With PET-OMAD-S (machine-learned potential), we obtain for InGaSe2 in #123 an elastic constant C44 of 17.79 GPa, a Poisson's ratio (Hill average) of 0.351, a longitudinal speed of sound in a polycrystal of 3.688 km/s, a transverse speed of sound in a polycrystal of 1.767 km/s and an elastic Debye temperature of 209.7 K.